CsBa2Pd2Si15 (space group No. 82) by r²SCAN => volume 21.3 Å³ per atom